SrNiIn4 (Cmcm) by r²SCAN → magnetization M 0.00 Bohr magnetons per atom
Pb7HfSn8Te16 (111) (P1) by r²SCAN → surface energy per unit area 0.18 J/m²